DFT results

With r2SCAN, we obtain for WRu$_3$NiSi$_5$ in P4mm, #99 a density of 9.179 g/cm³, a mean distance to the nearest neighbour of 2.507 Å, a lattice constant a of 2.936 Å, a lattice constant c of 14.40 Å and a mean distance from the Ni site to its 14 nearest neighbours of 2.620 Å.

Calculations on MgAg5 in C2/m with r2SCAN yield a density of 8.971 g/cm³, a mean distance to the nearest neighbour of 2.893 Å, a lattice constant a of 9.182 Å, a lattice constant b of 4.141 Å, a lattice constant c of 5.789 Å and a β of the conventional cell of 108.6 °.

With r2SCAN, we obtain for MgHg$_4$Se$_2$Te$_3$ in R3m, #160 a density of 6.923 g/cm³, a mean distance to the nearest neighbour of 2.746 Å, a lattice constant a of 4.534 Å, a lattice constant c of 55.27 Å and a mean distance from the Hg site to its 4 nearest neighbours of 2.772 Å.

Calculations on Ag5Au3 in Amm2 with r2SCAN yield a density of 13.49 g/cm³, a mean distance to the nearest neighbour of 2.888 Å, a lattice constant a of 2.928 Å, a lattice constant b of 5.830 Å, a lattice constant c of 16.30 Å and a mean distance from the Au site to its first shell of neighbours of 2.911 Å.

Calculations on SrRhBr$_6$ in R$\bar{3}$m, #166 with PBEsol yield a density of 4.256 g/cm³, a mean distance to the nearest neighbour of 2.538 Å, a lattice constant a of 11.03 Å, a lattice constant c of 7.438 Å and a mean distance from the Br site to its first shell of neighbours of 2.463 Å.

With r2SCAN, we obtain for TaMoCo$_5$Pt in P4/mmm, #123 a density of 13.00 g/cm³, a mean distance to the nearest neighbour of 2.538 Å, a lattice constant a of 3.704 Å, a lattice constant c of 7.136 Å and a mean distance from the Pt site to its 12 nearest neighbours of 2.629 Å.

With r2SCAN, we obtain for TiPtRu$_2$ in P2$_1$/m, #11 a density of 12.86 g/cm³, a mean distance to the nearest neighbour of 2.650 Å, a lattice constant a of 4.783 Å, a lattice constant b of 4.367 Å, a lattice constant c of 5.505 Å and a β of the conventional cell of 91.01 °.

Calculations on MgZrIrCo in P-43m with r2SCAN yield a density of 9.520 g/cm³, a mean distance to the nearest neighbour of 2.719 Å and a lattice constant a of 6.348 Å.

With PBEsol, we obtain for NiPd$_2$CuSn$_2$ in Immm, #71 a density of 9.887 g/cm³, a mean distance to the nearest neighbour of 2.628 Å, a lattice constant a of 3.663 Å, a lattice constant b of 4.056 Å, a lattice constant c of 12.94 Å and a mean distance from the Pd site to its 9 nearest neighbours of 2.688 Å.

Calculations on V$_2$MnGa in Ama2, #40 with r2SCAN yield a density of 7.509 g/cm³, a mean distance to the nearest neighbour of 2.369 Å, a lattice constant a of 4.643 Å, a lattice constant b of 6.586 Å, a lattice constant c of 6.554 Å and a mean distance from the Mn site to its 14 nearest neighbours of 2.700 Å.

Calculations on GeNS$_3$ in R$\bar{3}$, #148 with r²SCAN+rVV10 yield a density of 3.472 g/cm³, a mean distance to the nearest neighbour of 1.886 Å, a lattice constant a of 5.571 Å, a lattice constant c of 19.52 Å and a mean distance from the Ge site to its 6 nearest neighbours of 2.640 Å.

Calculations on GdScSn in I4/mmm, #139 with PBEsol yield a density of 6.818 g/cm³, a mean distance to the nearest neighbour of 3.079 Å, a lattice constant a of 4.392 Å, a lattice constant c of 16.21 Å and a mean distance from the Sn site to its 9 nearest neighbours of 3.119 Å.

With r2SCAN, we obtain for HfPtAu$_7$ in Imm2, #44 a density of 18.36 g/cm³, a mean distance to the nearest neighbour of 2.808 Å, a lattice constant a of 4.161 Å, a lattice constant b of 8.632 Å, a lattice constant c of 8.823 Å and a mean distance from the Hf site to its 12 nearest neighbours of 2.893 Å.

With PBEsol, we obtain for Ag3PrSb2 in P-3m1 a density of 8.860 g/cm³, a mean distance to the nearest neighbour of 2.860 Å, a lattice constant a of 4.606 Å, a lattice constant c of 7.222 Å and a mean distance from the Pr site to its 6 nearest neighbours of 3.154 Å.

Calculations on Hf3SnSe8 in R-3m with r²SCAN+D3(BJ) yield a density of 6.848 g/cm³, a mean distance to the nearest neighbour of 2.673 Å, a lattice constant a of 7.553 Å, a lattice constant c of 18.93 Å and a mean distance from the Sn site to its 6 nearest neighbours of 2.712 Å.

With PBEsol, we obtain for Ta2CoAg in Pmm2 a density of 14.30 g/cm³, a mean distance to the nearest neighbour of 2.735 Å, a lattice constant a of 2.775 Å, a lattice constant b of 4.542 Å, a lattice constant c of 4.870 Å and a mean distance from the Ta site to its 12 nearest neighbours of 2.794 Å.

Calculations on Hf2ZrW3N6 in P-62m with r2SCAN yield a density of 13.60 g/cm³, a mean distance to the nearest neighbour of 2.200 Å, a lattice constant a of 5.090 Å, a lattice constant c of 5.898 Å and a mean distance from the W site to its 6 nearest neighbours of 2.155 Å.

With r2SCAN, we obtain for Ba6AlPbSb in P-6 a density of 4.955 g/cm³, a mean distance to the nearest neighbour of 3.607 Å, a lattice constant a of 9.176 Å, a lattice constant c of 5.422 Å and a mean distance from the Pb site to its 9 nearest neighbours of 3.732 Å.

Calculations on La2Ag2Cu in C2/m with r2SCAN yield a density of 7.416 g/cm³, a mean distance to the nearest neighbour of 2.840 Å, a lattice constant a of 10.74 Å, a lattice constant b of 4.454 Å, a lattice constant c of 11.49 Å and a β of the conventional cell of 114.8 °.

Calculations on Hf$_3$CoNi$_2$Si$_3$ in P3m1, #156 with r2SCAN yield a density of 9.083 g/cm³, a mean distance to the nearest neighbour of 2.391 Å, a lattice constant a of 3.798 Å, a lattice constant c of 11.65 Å and a mean distance from the Hf site to its first shell of neighbours of 2.832 Å.

Calculations on Ti3VAl2N2 in P-6m2 with r2SCAN yield a density of 4.526 g/cm³, a mean distance to the nearest neighbour of 2.234 Å, a lattice constant a of 2.945 Å and a lattice constant c of 27.01 Å.

With PBEsol, we obtain for AgAu3Sb in C2/c a density of 14.84 g/cm³, a mean distance to the nearest neighbour of 2.911 Å, a lattice constant a of 5.085 Å, a lattice constant b of 14.99 Å, a lattice constant c of 5.057 Å and a β of the conventional cell of 107.7 °.

With PBEsol, we obtain for Ti8W in I4/mmm a density of 6.369 g/cm³, a mean distance to the nearest neighbour of 2.712 Å, a lattice constant a of 9.639 Å, a lattice constant c of 3.181 Å and a mean distance from the Ti site to its first shell of neighbours of 2.907 Å.

Calculations on GdAgOSe in P4/nmm, #129 with PBEsol yield a density of 8.360 g/cm³, a mean distance to the nearest neighbour of 2.507 Å, a lattice constant a of 3.947 Å, a lattice constant c of 9.181 Å and a mean distance from the Gd site to its 4 nearest neighbours of 2.273 Å.

Calculations on Mn3Co2PtCu2 in Fmm2 with PBEsol (remark: doubtful) yield a density of 10.59 g/cm³, a mean distance to the nearest neighbour of 2.484 Å, a lattice constant a of 7.117 Å, a lattice constant b of 7.183 Å, a lattice constant c of 7.423 Å and a mean distance from the Cu site to its 12 nearest neighbours of 2.562 Å.

With HSE06+D3, we obtain for ScGaCl$_6$ in C2, #5 a density of 2.653 g/cm³, a mean distance to the nearest neighbour of 2.388 Å, a lattice constant a of 6.244 Å, a lattice constant b of 10.81 Å, a lattice constant c of 6.404 Å and a β of the conventional cell of 108.5 °.

With HSE06, we obtain for MgCd$_2$ZnSe$_4$ in P1, #1 a density of 4.890 g/cm³, a mean distance to the nearest neighbour of 2.537 Å, a lattice constant a of 7.319 Å, a lattice constant b of 8.096 Å, a lattice constant c of 8.477 Å and a mean distance from the Mg site to its 4 nearest neighbours of 2.579 Å.

Calculations on PbSrAsSbO6 in F-43m with HSE06 yield a density of 7.335 g/cm³, a mean distance to the nearest neighbour of 2.089 Å, a lattice constant a of 8.103 Å and a mean distance from the As site to its 6 nearest neighbours of 1.850 Å.

With HSE06+D3, we obtain for C$_2$H$_4$N$_2$Se$_2$ in P2$_1$/c, #14 a density of 2.557 g/cm³, a mean distance to the nearest neighbour of 1.205 Å, a lattice constant a of 4.169 Å, a lattice constant b of 8.344 Å, a lattice constant c of 8.382 Å and a β of the conventional cell of 107.6 °.

Calculations on Pb$_4$ZnS$_4$Te in I4/m, #87 with r2SCAN yield a density of 7.251 g/cm³, a mean distance to the nearest neighbour of 2.688 Å, a lattice constant a of 9.430 Å, a lattice constant c of 5.923 Å and a mean distance from the Zn site to its 6 nearest neighbours of 2.718 Å.

Calculations on Pb$_2$ZnTe$_3$ in Immm, #71 with r2SCAN yield a density of 7.682 g/cm³, a mean distance to the nearest neighbour of 3.010 Å, a lattice constant a of 4.339 Å, a lattice constant b of 6.431 Å, a lattice constant c of 13.36 Å and a mean distance from the Pb site to its 6 nearest neighbours of 3.233 Å.

Calculations on Cu$_2$AlIn$_5$P$_4$S$_4$ in I$\bar{4}$2m, #121 with HSE06 yield a density of 4.457 g/cm³, a mean distance to the nearest neighbour of 2.408 Å, a lattice constant a of 5.702 Å, a lattice constant c of 22.47 Å and a mean distance from the Al site to its 4 nearest neighbours of 2.372 Å.